First-principles data

1. zinc-blende aluminum arsenide (space group F$\bar{4}$3m), pair made of a vacancy on the aluminum sublattice and silicon on the aluminum site, q = -2, point group Cs: RPBE at r2SCAN's lattice average Si–As bond length (4 bonds of the defect Si, 64-site supercell, single k-point) 2.413 Å
2. vacancy-compensated La-doped Pca2₁ Hf$_{0.25}$Zr$_{0.75}$O$_{2}$, La on 6.25% of cation sites and vacancies on 1.56% of O sites, fully relaxed, single Zr$_{23}$Hf$_{7}$La$_{2}$O$_{63}$ SQS: r2SCAN+rVV10 mean net Bader charge of La 2.14 e, mean net Bader charge of Zr 2.69 e, mean net Bader charge of Hf 2.72 e, mean net Bader charge of O -1.35 e
3. initially bare W(110), then modified (added H: 3.5 per nm²), recoil ejection of WH from the surface, kick along the outward normal to the group WH as a whole with ligands that it shared with its neighbours, which has 10 W-W and 2 H-W bonds to the surface and whose W lies 1.06 Å below the highest atom, 0.85 nm² cell at 0 K: r²SCAN mean tungsten-tungsten bond length to the surface before the kick 2.89 Å, mean d_H-W to the surface prior to the kick 1.97 Å, r(W–H) within the group, before the kick 2.04 Å, group Bader charge q$_{Bader}$ before recoil -0.38 e, net atomic charge from Bader analysis of the W atom about to be kicked 0.07 e, mean Bader charge on the bonded W neighbors before the kick 0.05 e
4. glassy ZnSnO$_{3}$, reaction Zn-O + HCl → Zn-Cl + H-O of one molecule with one Zn-O bond, one Zn–O bond (2.01 Å, chosen for a low saddle-point energy), Zn under attack 4-fold coordinated by O, leaving O shared by 2 Sn and 1 Zn at 98° and 132° to the bond: PBE0-D3(BJ) on r2SCAN+rVV10 geometries (remark: the same calculation in r2SCAN+rVV10 missed its lab check on reaction energies; a learned potential made the glass; other bonds change too; the search is unsure in glasses with a metal; the molecule falls apart with no barrier; includes a lasting rearrangement of the glass) ΔE$_{rxn}$ (vs. free molecule + empty glass, negative = favourable) -0.13 eV
5. amorphous 2:1:3 indium-gallium-zinc oxide, Zn atom (bonded to 4 O; 3.65 Å from the defect) at an O vacancy holding one H (charge -1; as H on metal; the missing O was bonded to 2 In and 2 Zn; nearest metals In at 2.2 Å, In at 2.3 Å, Zn at 2.4 Å, Ga at 2.9 Å and Zn at 3.0 Å): HSE06 on r2SCAN geometries (remark: such values missed their lab check; a learned potential made the glass; it may ionize in a larger cell; metals trap two of the electrons, and in HSE06 such forms are almost never as stable as charge +1) C_Q (e²qQ/h) of ⁶⁷Zn 31.1 MHz
6. elementary step NH$_{3}$* + Cl* → NH$_{2}$* + HCl* on Al/Ru-terminated RuAl(110): harmonic transition-state theory on r2SCAN+rVV10//rev-vdW-DF2 (remark: the same calculation in rev-vdW-DF2 missed its lab check on barriers; the slab's lower magnetic state isn't used) log10 k$_{fwd}$ (s⁻¹ per site, unit coverages) at 200 °C -4.5, log10 k$_{fwd}$ (s⁻¹ per site, unit coverages) at 300 °C -1.5, log10 k$_{fwd}$ (s⁻¹ per site, unit coverages) at 400 °C 0.6, log10 of the reverse rate coefficient in s⁻¹ per surface site at 300 °C, for unit coverages of the reacting species 10.6
7. pre-reactive complex for the protonolysis reaction In(CH$_{3}$)$_{2}$(NH$_{2}$) + NH$_{3}$ → In(CH$_{3}$)(NH$_{2}$)$_{2}$ + CH$_{4}$ in the gas phase, calculated as a singlet: ωB97X-D3(BJ) In-C internuclear distance for the bond broken in going from reactants to products 2.15 Å, Mayer bond order of the reaction's scissile In–C bond 1.04, H-N internuclear distance for the bond broken in going from reactants to products 1.01 Å, Mayer bond order of the reaction's scissile H–N bond 0.97, In-N bond distance (bond that forms during the reaction) 2.39 Å, Mayer bond order of the new In–N bond made by the reaction 0.28
8. amorphous ternary oxide containing indium and zinc in a mole ratio of 1 to 3, Zn atom (bonded to 4 O; 3.77 Å from the defect) at interstitial H (charge -1; as a hydroxyl; nearest metals Zn at 2.3 Å, Zn at 2.5 Å, Zn at 2.7 Å, In at 2.7 Å and In at 2.7 Å): HSE06 on r2SCAN geometries (remark: such values missed their lab check; a learned potential made the glass; it may ionize in a larger cell; metals trap two of the electrons, and in HSE06 such forms are almost never as stable as charge +1) C_Q (e²qQ/h) of ⁶⁷Zn 16.1 MHz
9. bismuth- and potassium-codoped perovskite BaTiO$_{3}$, 1 Bi and 1 K for Ba per 8 formula units, lowest-energy config. found, stress = 0, SG Cm, pseudocubic a ≤ b ≤ c: PBEsol on r2SCAN+rVV10 geometries (remark: not checked against measurements; functionals give different space groups) mean Z*$_{aa}$(Bi) 4.67 e, ⟨Z*$_{bb}$⟩ of Bi 4.67 e, mean Born effective charge Z*$_{cc}$ of Bi 3.94 e, mean Z*$_{aa}$(Ti) 6.62 e, ⟨Z*$_{bb}$⟩ of Ti 6.62 e, mean Born effective charge Z*$_{cc}$ of Ti 5.23 e
10. Si(110), with one F on each top Si atom, etch step Cl2(g) → Cl (on a further Si and its neighbour Si) + Cl (on the site's own Si), with the surface's Si-Si parted (the first reaction of Cl2 near the Si-Si chain bond of (*Si)(*SiF)2SiF), 1.25 nm² cell: transition-state theory on r2SCAN+rVV10 (remark: this method missed its lab check on barriers; a higher saddle may lie on the way; another bond may react more easily) log₁₀ of the barrier-crossing rate (s⁻¹ per free site) from the gas phase at 25 °C and 1 Torr -5.7, log₁₀ of the barrier-crossing rate (s⁻¹ per free site) from the gas phase at 250 °C and 1 Torr -2.3, log₁₀ of the barrier-crossing rate (s⁻¹ per free site) from the gas phase at 600 °C and 1 Torr -0.4, log10 k (k in s⁻¹, reaction from the adsorbed state, 25 °C) -0.1, log10 k (k in s⁻¹, reaction from the adsorbed state, 250 °C) 4.9, log10 k (k in s⁻¹, reaction from the adsorbed state, 600 °C) 7.5
11. wurtzite aluminum nitride (space group P6$_{3}$mc), cadmium on the aluminum site, charge 0, spin 1/2, about C3v symmetry, nucleus: Al with 4 N at 1.89 to 1.90 Å, 2.8 Å from the atom with the most spin: r2SCAN on HSE06 geometries quadrupole coupling constant C$_{Q}$(²⁷Al) 1.51 MHz, Voronoi spin population of the atom -0.003 electrons
12. Os$_{2}$Al$_{3}$ (space group I4/mmm), unsupported (001) film with a thickness of 0.71 nm, made, 5-atomic-layer slab, Al-terminated on both sides, unrelaxed spacing of 1.26 Å to the subsurface Os layer: PBEsol + non-self-consistent spin-orbit coupling on rescaled r2SCAN geometries N(E$_{F}$) 0.271 states/(eV atom)
13. GeF$_{3}$–NH$_{2}$ molecule in water, reactant, before attack at the bond written as a dash: B3LYP-D4/C-PCM internuclear distance of the scissile Ge–N bond to the leaving group 1.785 Å
14. Si2N2O (space group Cmc21), N on O's site next to N on O's site, charge +1, spin 1/2, about Cs symmetry, nucleus: Si with 4 N at 1.69 to 1.84 Å, 2.7 Å from the atom with the most spin, mean of 2 alike: r2SCAN on HSE06 geometries (remark: the isotropic part lacks core polarization) isotropic part of the ²⁹Si hyperfine tensor 13.9 MHz, ²⁹Si anisotropic hyperfine parameter b (with A∥ = a + 2b) -0.91 MHz
15. cobalt (Co) (space group Fm$\bar{3}$m), step edge parallel to [010] between (100) terraces, obtained from the unreconstructed stepped (401) surface with single-layer steps and 6.9 Å terraces: r2SCAN+rVV10 on rescaled PBEsol geometries (remark: this method missed its lab check) ledge formation energy per edge repeat unit 632 meV, step line energy 180.4 meV/Å
16. CH$_{3}$N(CH$_{3}$)CHCH$_{2}$ on Al-terminated Ni$_{2}$Al$_{3}$(10$\bar{1}$1): RPBE//rev-vdW-DF2 (remark: the same calculation in rev-vdW-DF2 missed its lab check) adsorption energy E$_{ads}$ (negative = bound) -1.12 eV, ΔE$_{f}$ (vs. CH$_{4}$(g), NH$_{3}$(g), H$_{2}$(g)) 3.93 eV